Computed values

Calculations on the reaction Ru(PF3)5(g) + 5/3 O3(g) → Ru(s) + 5 POF3(g) with ωB97M(2) with measured sublimation enthalpies (remark: the same calculation in ωB97M-V missed its lab check) yield a reaction enthalpy ΔH at T = 298 K of -15.04 eV. With ωB97M-V//ωB97X-D3(BJ), we obtain for the gas-phase dissociation Rh(thd)(CO)2⁺ → Rh(thd)(CO)⁺ + CO (thd: 2,2,6,6-tetramethyl-3,5-heptanedionato) (remark: not checked against measurements) a ΔE_diss(0 K) of 1.53 eV. Calculations on CF adsorbed on hydroxylated monoclinic ZrO2(-111), with 4.5 bridging OH per nm² (coverage 0.75 per nm², intact) with HSE06-D3//r²SCAN+rVV10 (remark: not checked against measurements; at best metastable, as a reacted form is lower in r2SCAN+rVV10; a bond of the surface opens) yield an E_slab+ads − E_slab − E_ads,free of -2.09 eV. With DFT (r2SCAN), we obtain for a Ga atom (bonded to 5 O at 1.87 to 2.12 Å) in amorphous mixed oxide of indium, gallium and zinc in the atomic proportions 3:2:1 (pristine, quenched model 1) (remark: such values missed their lab check; a learned potential made the glass) a ⁷¹Ga NMR quadrupolar coupling parameter C_Q of -14.6 MHz and a η_Q of 0.28. With r²SCAN+rVV10, we obtain for tetrakis(dimethylamido)hafnium adsorbed on a full inhibitor layer of methanesulfonic acid (bound by MeSO3H + OH* → CH3SO3* + H2O; 4.2 per nm²), less one molecule per cell, on amorphous HfO2 film surface with an areal OH density of 6.7/nm² (A = 1.19 nm² per cell) (remark: not checked against measurements; one patch of a glass that a learned potential made; the reference layer relaxed to a lower form) a molecular adsorption energy (negative if bound) of -0.90 eV. With RPBE//rev-vdW-DF2, we obtain for the reaction MoBr4* + H* → MoBr3* + HBr* on Si-terminated tetragonal MoSi2(112) (remark: this method puts whole depositions too far uphill) a ΔE_rxn (species adsorbed separately) of -0.41 eV. With r²SCAN with HSE06 band edges, we obtain for a substitutional bismuth impurity at the lanthanum site in bixbyite lanthanum oxide (site 8a, first shell 6 × O at 2.45 Å on average, in the dopant's best-case growth limit, with Bi at -1.83 eV and La at -7.53 eV versus their elemental reference phases) (remark: not checked against measurements) a defect formation energy at the valence band maximum (q = +2) of -2.65 eV, a defect formation energy at the valence band maximum (q = +1) of -0.94 eV, a defect formation energy at the valence band maximum (q = 0) of 0.50 eV, a defect formation energy at the valence band maximum (q = -1) of 4.57 eV, a defect formation energy at the valence band maximum (q = -2) of 8.30 eV and a defect formation energy E^f for a mid-gap Fermi level of 0.50 eV. Calculations on the gas-phase dissociation TaEtCl → TaCl + C2H5 with B2GP-PLYP-D3(BJ)//ωB97X-D3(BJ) (remark: not checked against measurements; a ground state's spin is unsure; spin-contaminated) yield a bond dissociation energy at 0 K of 3.27 eV. With B2GP-PLYP-D3(BJ)//ωB97X-D3(BJ), we obtain for the reaction FeBr(CO)2(g) + e⁻ → Fe(CO)2⁺(g) + Br⁻(g) + e⁻ (remark: not checked against measurements; a ground state's spin is unsure; spin-contaminated) a 0 K thermochemical threshold energy of 6.55 eV. With r²SCAN ΔSCF on HSE06 geometries, we obtain for an In atom (bonded to 3 O at 2.11 to 2.24 Å and 1 Zn at 2.76 Å; 1.6 Å from the defect's centre; 1.4 Å into the amorphous InGa3Zn2O8 from the interface) at an O vacancy (charge 0; 2.5 Å into the amorphous InGa3Zn2O8 from the interface) in a stack of non-crystalline HfO2 layer over a non-crystalline InGa3Zn2O8 underlayer (remark: atoms' shifts narrowly missed their lab check; one small model of the interface) an In 3d XPS peak shift toward higher binding energy from the average position inside the amorphous InGa3Zn2O8 before the defect is introduced of -0.14 eV. Calculations on an O atom (bonded to 2 In and 2 Ga; 3.42 Å from the defect) at interstitial H (charge -1; as H on metal; nearest metals Zn at 1.6 Å, In at 1.8 Å, Zn at 3.0 Å, Ga at 3.2 Å and In at 3.3 Å) in non-crystalline InGaZnO4 formed by cooling at 270 kelvin per picosecond with DFT (r2SCAN) (remark: not checked against measurements; a learned potential made the glass; usually not the lowest form at this charge; includes a lasting rearrangement of the glass; without the cell's charged background, about 0.2 eV higher per unit of positive charge; with the core hole its sign may differ) yield a ΔE_B(O 1s, initial state) with respect to the pristine-film O average of -0.01 eV and an initial-state O 1s core-level shift (CLS) from the same atom's binding energy in the pristine structure of -0.04 eV. Calculations on an O atom (of a hydroxyl; neighbours In at 2.09 Å (which has 6 O), In at 2.15 Å (6 O); H at 1.002 Å; 1.0 Å from the defect) at interstitial H (charge +1; as a hydroxyl; nearest metals In at 2.5 Å, In at 2.5 Å, In at 3.0 Å, In at 3.0 Å and In at 3.0 Å) in amorphous In-Ga-Zn oxide (In:Ga:Zn = 5:1:3) with LAK ΔSCF on r²SCAN geometries (remark: a learned potential made the glass; without the cell's charged background, about 0.2 eV higher per unit of positive charge) yield a ΔBE(O 1s) relative to the O mean in the defect-free film of 0.90 eV. Calculations on a substitutional cadmium impurity at the silicon site in β-silicon nitride with hybrid DFT (HSE06) (remark: a further charge may be stable) yield a max. stable charge state q of 0.00 e and a lowest stable defect charge state of -2 e. Calculations on a free pair of neutral lithium and manganese atoms (pair energy minus the sum of the isolated-atom energies, lowest state found) with scalar-relativistic CCSD(T) (remark: not checked against measurements) yield an interaction energy ΔE_int at 1.8 Å of 1.795 eV, an interaction energy ΔE_int at 2 Å of 1.096 eV, an interaction energy ΔE_int at 2.2 Å of 0.476 eV and an interaction energy ΔE_int at 2.4 Å of 0.051 eV. Calculations on the Σ51 (772)[1-10] symmetric tilt grain boundary in bcc Mo with DFT (r2SCAN) (remark: not checked against measurements) yield a work of separation per unit area of 4.40 J m-2. Calculations on the gas-phase dissociation BMeI2 → BI2 + CH3 with r²SCAN-D4//ωB97X-D3(BJ) (remark: not checked against measurements) yield a bond dissociation energy at 0 K of 4.01 eV. Calculations on the aqueous cleavage of the B-O bond of B(OH)2-OPO(OH)2 (a cluster model of borophosphosilicate glass) by water (helped by H3PO4) (3 additional explicit H₂O, etchant at 1 mol L⁻¹, associative reaction path) with r²SCAN-D4/SMD//B3LYP-D4 (remark: this method missed its lab check) yield a Gibbs free energy barrier at 25 °C (largest rise from the reactants or any preceding minimum) of 28.5 kJ/mol and a decadic logarithm of the Eyring–Polanyi rate per bond in s⁻¹ at 25 °C with etchant at 1 mol dm⁻³ of 7.8. With DFT (r2SCAN), we obtain for an O atom (bonded to 2 In and 1 Zn; 3.57 Å from the defect) at interstitial H (charge +1; as a hydroxyl; nearest metals In at 2.5 Å, In at 2.6 Å, Zn at 2.7 Å, In at 2.8 Å and Zn at 2.8 Å) in amorphous mixed oxide of indium, gallium and zinc in the atomic proportions 1:1:2 (remark: such values missed their lab check; a learned potential made the glass) a C_Q(¹⁷O) of 6.16 MHz and a η_Q of 0.12. Calculations on the initial uptake of tricarbonyl(trimethylenemethane)ruthenium after the inhibitor trimethoxy(propyl)silane (100 Pa; a full layer wherever it stays) on Cu2O(100) with 5.6 bridging OH per nm² (a model of copper's native oxide) versus amorphous SiO2 with 4.1 OH per nm² (precursor at 10 Pa) with transition-state theory on HSE06-D3(BJ)//r²SCAN+rVV10 (no better than guessing on published processes) (remark: r2SCAN+rVV10 missed its lab check on sticking probabilities; first steps on ideal surfaces, not a film's selectivity; one patch of a glass that a learned potential made; the limits are for a further step that takes 1 s or no time; the reference surface relaxed to a lower form; the slab has a lower form; this approach missed its lab check on selectivity; uptake on oxidised Cu may be too low) yield a lower limit of log10 of the uptake rate on oxidised Cu over that on SiO2 at 150 °C of -7.8, a lower limit of log10 of the uptake rate on oxidised Cu over that on SiO2 at 250 °C of -8.4, a lower limit of log10 of the uptake rate on oxidised Cu over that on SiO2 at 350 °C of -7.6, an upper bound on log10(r_ox-Cu/r_SiO2) at 150 °C of -1.9, an upper bound on log10(r_ox-Cu/r_SiO2) at 250 °C of 0.8 and an upper bound on log10(r_ox-Cu/r_SiO2) at 350 °C of 2.8. With PBEsol ΔSCF on r²SCAN+rVV10 geometries, we obtain for a surface In atom (bonded to 5 O and F; 1.3 Å below the surface's top heavy atom; one of 3 alike) of fluorinated bixbyite In2O3(111) surface (3.4 bridging F/nm²) (remark: its lab check passed, but had no case like this; its calibration, in a metal, may not carry over) an In 3d5/2 CEBE (vs. vacuum, calibrated to one measured line) of 449.99 eV. With ωB97M-V//ωB97X-D3(BJ), we obtain for the gas-phase dissociative ionization e⁻ + nOctSH → CH3CH2CH2CH2CH2CH2CH2 + CH2SH⁺ + 2 e⁻ (parent molecule: 1-octanethiol) (remark: not checked against measurements) a 0 K thermochemical threshold energy of 11.03 eV. Calculations on TiO2:Al,F (rutile, 1 Al_Ti + 1 F_O in 8 f.u.) (coherent (101) epitaxy on MoO2, most stable of the configurations tested, P1, ideal rutile setting, single-domain state at 0 K, strain held fixed) with DFT (LDA) (remark: the same calculation in r2SCAN+rVV10 missed its lab check; a very soft mode makes the permittivity uncertain normal to the film; functionals disagree on how polar it is; for one orientation of the dopants; the cell is polar, so this may be a frozen ferroelectric's response; undoped rutile TiO2 comes out much too soft) yield a smallest principal component of the static permittivity tensor of 74.8, an intermediate principal value of the static permittivity tensor of 355 and a largest principal static dielectric constant of 425. Calculations on HF adsorbed on hydroxylated anatase TiO2(001), with 4.7 terminal OH per nm² (coverage 0.78 per nm², intact) with HSE06-D3//r²SCAN+rVV10 (remark: not checked against measurements; the real surface's reconstruction is left out; at best metastable, as a reacted form is lower in r2SCAN+rVV10) yield an E_slab+ads − E_slab − E_ads,free of -0.67 eV. Calculations on hexagonal YNb6Sn6 in P6/mmm, #191 (r²SCAN geometry) with DFT (r2SCAN) yield a ρ₀λ product along a (constant mean free path approximation) of 42.5 ×10⁻¹⁶ Ω m², a (ρ₀λ)_c, constant mean free path of 64.3 ×10⁻¹⁶ Ω m² and a ρ_0λ from the directionally averaged conductivity in the constant-mean-free-path approximation of 47.9 ×10⁻¹⁶ Ω m².